Q: What does DFT-r2SCAN give for the Al–Si complex (Al_Zr–Si_Zr) in baddeleyite (ZrO2) (defect charge of -1) (remark: such values missed their lab check, which had only other elements)?
A: The initial-state Zr 3d binding-energy shift from the perfect crystal (one atom 3.1 Å from the defect's centre) is 0.04 eV, the initial-state Zr 3d binding-energy shift from the perfect crystal (one atom 4.0 Å from the defect's centre) is -0.29 eV and the initial-state Zr 3d binding-energy shift from the perfect crystal (one atom 5.4 Å from the defect's centre) is -0.39 eV.